We ran r2SCAN+D3(BJ) on the Bi_Te defect in 1T-niobium ditelluride (12.5% Bi doping) and found that its unit-cell parameter a is 3.688 Å, its cell parameter along the c axis is 6.758 Å, its avg. dopant–NN distance (3 neighbors) is 2.923 Å and its ΔV/V (per-atom volumes) is -1.485 %.

When Sc4CSe2S in Cmmm, No. 65 is calculated with PET-MAD-S 1.6 (machine-learned potential), the shear modulus (VRH average) is 62.35 GPa, the modulus of elasticity (Hill average) is 153.0 GPa, the Γ-point frequency of the computational cell's topmost phonon branch is 461.7 cm-1, the energy relative to the composition-weighted average of Sc4CSe3 and Sc4CS3 in their Cmmm forms is 54.44 meV/atom, the isotropic Poisson ratio (VRH) is 0.227 and the longitudinal wave velocity of the polycrystalline aggregate is 6.340 km s⁻¹.